DFT results

Q: What does r2SCAN+D3(BJ) give for AgAlF6KRb [F-43m]?
A: The effective mass of electrons is 0.56 m_e.

Task: estimate the WC result for In8S6SeTe [Cm].
Answer: effective mass of electrons 0.43 m_e

Q: What does AM05 give for Hg3Mg3SSe5 [Cm]?
A: The effective mass of electrons is 0.06 m_e.

Task: estimate the LDA result for a sheet of alpha-V2O5 [Pmmn] (2 layers).
Answer: effective mass of electrons 2.16 m_e

Q: What does LAK give for Al4As5Ga [Cm]?
A: The effective mass of electrons is 0.14 m_e.

Q: What does GGA-PBEsol give for BrIn2P [Pmn21]?
A: The effective mass of electrons is 0.36 m_e.

Q: What does GGA-PBE give for Ga6PN5 [P31m]?
A: The effective mass of electrons is 0.14 m_e.

Q: What does LDA give for a nanosheet of MoS8W3 [Cm] (number of layers: 2)?
A: The effective mass of electrons is 0.65 m_e.

Q: What does GGA-PBE give for O2TeZn3 [Cmc21]?
A: The effective mass of electrons is 0.10 m_e.

Q: What does SCAN give for AlGaHfMoO8 [Cm]?
A: The effective mass of electrons is 2.01 m_e.

Task: estimate the GGA-PBE result for BrCl3Cs2Li2 [P-4m2].
Answer: effective mass of electrons 0.41 m_e

Q: What does r2SCAN+rVV10 give for a nanosheet of MoSe4W [Pmma] (number of layers: 4) (remark: doubtful)?
A: The effective mass of electrons is 0.74 m_e.

Q: What does WC give for AlGaInP3 [P3m1]?
A: The effective mass of electrons is 0.11 m_e.

Task: estimate the PBE+D3(BJ) result for Ga3InSe4 [Pm].
Answer: effective mass of electrons 0.09 m_e

Q: What does LDA give for a nanosheet of MoSSe [P63mc] (number of layers: 2) (remark: doubtful)?
A: The effective mass of electrons is 0.68 m_e.

Task: estimate the r²SCAN result for BrCl2CsGe [Cm].
Answer: effective mass of electrons 0.23 m_e